| formula | symmetry | system | functional | remark | result |
|---|---|---|---|---|---|
| unimolecular decomposition of PO2I(g) to PO2(g) and I(g) | - | - | PBE0-D3(BJ)//ωB97X-D3(BJ) | not checked against measurements | bond dissociation energy at 0 K 2.24 eV |
| single Rh adatom at a B-type step on Rh(111) with 50% W in the edge row, at every other site | - | - | transition-state theory on r2SCAN+rVV10 with PBEsol's prefactor | this method missed its lab check on barriers; the slab's magnetism may be an artefact; the added element's arrangement is assumed; the prefactor is assumed, and may be tenfold off | rate per path of descending the step by exchange (25 °C) 5700 s⁻¹; rate per path of descending the step by exchange (100 °C) 310000 s⁻¹; rate per path of descending the step by exchange (250 °C) 3e+07 s⁻¹; rate per path of descending the step by exchange (400 °C) 3.7e+08 s⁻¹ |
| the reaction TaNBr2* + H* → TaNBr* + HBr* on N-terminated ε-TaN(10-11) | - | - | rev-vdW-DF2 | this method missed its lab check; only an estimate, as no saddle converged; the top lies below the separated reactants or products | activation barrier from the separately adsorbed reactants 2.32 eV |
| the gas-phase dissociative electron attachment e⁻ + SeO(OH)2 → SeO(OH)⁻ + OH | - | - | ωB97M-V//ωB97X-D3(BJ) | not checked against measurements | thermochemical threshold energy at 0 K 1.41 eV |
| alpha-Al2O3 | R-3c | vacancy of Al, charge -1, spin 1, about C1 symmetry, nucleus: Al with 6 O at 1.83 to 1.99 Å, 1.93 Å from the atom with the most spin | DD-PBE0 on HSE06 geometries | - | quadrupole coupling eQVzz/h of ²⁷Al 3.08 MHz; net spin on the atom (in its Voronoi cell) -0.007 electrons |
| beta-silicon nitride | - | magnesium–titanium defect pair (Mg_{Si}–Ti_{Si}), C1 geometry, q = -2 | HSE06 at r2SCAN's lattice | - | mean distance from Mg to 4 N neighbours (for the defect's Mg) 1.948 Å |
| H2PO4⁻-assisted Si–O hydrolysis step in the aqueous etching of SiO2 (modeled by the Si(OH)3-OSiH3 cluster) | - | explicit solvation by 3 further H2O, 1 mol dm⁻³ etchant, associative mechanism as an alternative to the lowest route found | ωB97M-V/C-PCM//B3LYP-D4 | this method missed its lab check | Gibbs energy barrier at 25 °C (largest rise from the reactants or any minimum reached first) 65.0 kJ/mol |
| O-for-N substitution in the TiN(001)/a-HfO2/TiN(001) stack | - | at interface 1, in the electrode monolayer next to the oxide, with 5 Ti–defect bonds, 8.6×10¹³ cm⁻² | HSE06 hybrid DFT | one site in one model | Bader charge of the O atom -1.43 e |
| regular Si-O bonding site near the all-amorphous interface of HfO2 on SiO2 | - | 1.3 Å into the amorphous SiO2 from interface 1, total charge 0, reaction: Si-O + H2 → Si-H + H-O | HSE06 hybrid DFT | one path at one site in one model; the products have a lower arrangement; not checked against measurements | energy of the final state relative to the neutral site alone and H2 in the gas 3.05 eV |
| gas-phase dissociative ionization e⁻ + SeH(vinyl) → SeH + C2H3⁺ + 2 e⁻ | - | - | PBE0-D3(BJ)//ωB97X-D3(BJ) | not checked against measurements | thermochemical threshold energy at 0 K 11.80 eV |
| low-density a-InGaZnO4 model with ρ = 5.53 g·cm⁻³ | - | O atom (neighbours Ga at 1.82 Å (which has 3 O), Zn at 1.89 Å (4 O), Zn at 1.97 Å (4 O); 3.32 Å from the defect) at an O vacancy (charge +1; the missing O was bonded to 2 In and 1 Ga; nearest metals In at 2.0 Å, Ga at 2.0 Å, In at 2.7 Å, Ga at 2.9 Å and Zn at 3.3 Å) | HSE06 on r2SCAN geometries | a learned potential made the glass; this form is never the stable one in HSE06 | net s spin on the atom (in its PAW sphere) 0.004 electrons; net p spin on the atom (in its PAW sphere) 0.060 electrons |
| gas-phase dissociation GeH(OMe)2 → GeH(OMe) + OCH3 | - | - | B2GP-PLYP-D3(BJ)//ωB97X-D3(BJ) | not checked against measurements | bond dissociation energy at 0 K 2.20 eV |
| the reaction CH2OH* → CHOH* + H* on Sc/Si-terminated ScSi(010) (axes c < a < b) | - | - | rev-vdW-DF2 | not checked against measurements | reaction energy (each species adsorbed separately) 0.68 eV |
| clean (110) facet of W | - | reaction SiH2(NEt2)2 → SiH(NEt2)2* + H* (SiH2(NEt2)2 = bis(diethylamino)silane) at a full inhibitor layer of aniline (bound by aniline → C6H6N* + ½ H2; 2.0 per nm²), 1.48 nm² surface unit cell, gas-phase pressure of 10 Pa | transition-state theory on optB88-vdW//r2SCAN+rVV10 | not checked against measurements; from a constrained structure, not a true saddle; with estimated vibrations | log10 of the reverse rate constant in s⁻¹ (250 °C) 10.1; log10 of the reaction probability per collision (250 °C) 0.0 |
| an isolated pair of neutral Ni and Tc atoms | - | lowest electronic state found, head-on collision, by centre-of-mass energy | scalar-relativistic ωB97M-V | not checked against measurements | distance of closest approach (at 1000 eV) 0.603 Å; distance of closest approach (at 3000 eV) 0.4267 Å |
| TiH(NH2)F(a) → TiH(NH2)(a) + F(a) on TiN(100)-N/Ti | - | - | RPBE//rev-vdW-DF2 | this method puts whole depositions too far uphill | reaction energy (each species adsorbed separately) 0.94 eV |
| the gas-phase dissociative electron attachment e⁻ + SiCl3(dmp) → SiCl2(dmp)⁻ (as loosely held pieces) + Cl | - | dmp: 3-dimethylaminopropyl | r2SCAN-D4//ωB97X-D3(BJ) | not checked against measurements | thermochemical threshold energy at 0 K 2.72 eV |
| substitutional La atom occupying the Hf site at the (011) wall between head-to-tail 90° domains in polar orthorhombic HfO2 (Pca21) | - | twin domains related by (a,c,b), b and c interchanged, defect charge -1, site (0.5, 0.5, 0) of the nonpolar parent cell, 74 Å² of wall per defect | r2SCAN+rVV10 | not checked against measurements; the two domains differ here, though by symmetry they shouldn't; the periodic cell distorts the wall's potential step; the wall slides freely from some places; uncorrected for its images' field, which can attract the wall | binding energy to the wall (positive if they attract) 0.413 eV |
| AlB2-type lutetium diboride | - | after r2SCAN structural relaxation | DFT (PBEsol) | - | ballistic conductance per area (across the (0001) plane) 0.649 ×10¹⁵ S/m²; ballistic conductance per area (across the (10-10) plane) 0.753 ×10¹⁵ S/m²; ballistic conductance per area (across the (11-20) plane) 0.750 ×10¹⁵ S/m²; ballistic conductance per area (across the (10-11) plane) 0.741 ×10¹⁵ S/m² |
| palladium silicide (Pd2Si) | P-62m, no. 189 | freestanding 0.19-nm-thick (0001)-oriented thin film, 1 atomic layer, both faces Pd/Si-terminated and cut 1.75 Å above the next Pd/Si layer, 300 K, current along [11-20] | PBEsol on rescaled r2SCAN geometries | not checked against measurements | ballistic conductance per width 3.02 G₀/nm; ballistic conductance per cross-sectional area 1.21 ×10¹⁵ S/m²; ratio to the bulk's ballistic conductance per area 3.44; ratio to the bulk's conductivity (at the same constant relaxation time) 3.85 |
| α-quartz silica | P3221, no. 154 | fluorine dopant on an oxygen site (F_{O}), spin-polarized, total moment 0 μB at charge state +1 and 1 μB at charge state 0 | DD-r2SCAN | one charge is never the lowest (negative U); such values missed their lab check | relaxation energy (charge +1, from the geometry of charge 0) 3.44 eV |
| interstitial H inside the layer in free-standing monolayer 2H-WSe2 | - | - | rev-vdW-DF2 | such values missed their lab check | transition level above valence band (+1/0) 1.03 eV; transition level below conduction band (+1/0) 0.56 eV; transition level relative to the vacuum level (+1/0) -4.28 eV; transition level above valence band (0/-1) 1.80 eV; transition level below conduction band (0/-1) -0.21 eV; transition level relative to the vacuum level (0/-1) -3.51 eV |
| CF2 adsorbed on a bare RuAl(110) slab | - | coverage 1.00 per nm², reacted: split into CF (on Ru) and F (on Al), 1 C-F bond opened | r2SCAN+rVV10 | this method missed its lab check; other products may be lower | reactive adsorption energy from the gas (negative if exothermic) -4.70 eV |
| diamond (carbon) | - | substitutional aluminum impurity (Al_{C}), spin-polarized, total moment 1 μB at charge state 0 and 0 μB at charge state -1 | DD-r2SCAN | other motions may carry the capture; the carrier changes its orbital on the way; such barriers missed their lab check, and real ones can be far lower | Marcus capture barrier (hole capture at charge -1) 0.64 eV |
| the reaction Hf(N(CH3)2)2* → Hf(N(CH3)2)* + N(CH3)2* on Si-terminated HfSi(210) (axes b < c < a) | - | - | rev-vdW-DF2 | this method missed its lab check; the saddle has no imaginary mode on a rigid slab | activation barrier from the adsorbed reactant 1.49 eV |
| gas-phase dissociative ionization e⁻ + PH2(OMe) → PH2 + OCH3⁺ (rearranged) + 2 e⁻ | - | - | PBE0-D3(BJ)//ωB97X-D3(BJ) | not checked against measurements | thermochemical threshold energy at 0 K 10.53 eV |
| the gas-phase dissociative electron attachment e⁻ + MoOS2 → MoOS + S⁻ | - | - | PBE0-D3(BJ)//ωB97X-D3(BJ) | not checked against measurements | thermochemical threshold energy at 0 K 2.04 eV |
| amorphous In-Ga-Zn oxide (In:Ga:Zn = 3:1:1) | - | In atom (bonded to 5 O; 3.15 Å from the defect) at interstitial H (charge -1; as a hydroxyl; nearest metals In at 2.5 Å, Zn at 2.7 Å, In at 2.7 Å, In at 2.8 Å and In at 3.1 Å) | r2SCAN meta-GGA | not checked against measurements; a learned potential made the glass; it may ionize in a larger cell; metals trap two of the electrons, and in HSE06 such forms are almost never as stable as charge +1; includes a lasting rearrangement of the glass; without the cell's charged background, about 0.2 eV higher per unit of positive charge; with the core hole its sign may differ | initial-state In 1s binding-energy shift (relative to its element's mean in the defect-free film) -0.11 eV; initial-state In 1s binding-energy shift (relative to the same atom without the defect) 0.07 eV |
| Si dangling bond with mixed back-bonding (two C, one N) near nitrided-SiO2-covered 4H-SiC(11-20) | - | 0.6 Å into the 4H-SiC from interface 1, total charge 0, reaction: Si-H + H2O → Si-OH + H2 | HSE06 + transition-state theory with a kT/h prefactor | one path at one site in one model; not checked against measurements | log10 of the zero-point-corrected forward rate per second (at 125 °C) 0.9; log10 of the zero-point-corrected forward rate per second (at 400 °C) 6.1; log10 of the zero-point-corrected reverse rate per second (at 125 °C) -5.0; log10 of the zero-point-corrected reverse rate per second (at 400 °C) 2.5 |
| gaseous RuOI2⁺ | - | cation of: diiodooxoruthenium | ωB97M-V//ωB97X-D3(BJ) | - | ground-state spin multiplicity 2 |
| Zn-Zr co-doped wurtzite AlN with 16.7% Zn and 16.7% Zr on the cation sites | - | (0001) film, -1% biaxial strain, one Al32Zn8Zr8N48 SQS | r2SCAN meta-GGA | not checked against measurements | static permittivity perpendicular to c (at fixed strain) 9.99; static permittivity along c (at fixed strain) 13.43 |
| reaction TaH3(cyclo[CCHCHCHCH])(Cp)* → TaH3(Cp)* + cyclo[CCHCHCHCH]* on Si-terminated TaSi2(10-12) | - | - | RPBE//rev-vdW-DF2 | the barrier may be too low, as DFT didn't follow the whole path | activation barrier from the adsorbed reactant 0.52 eV |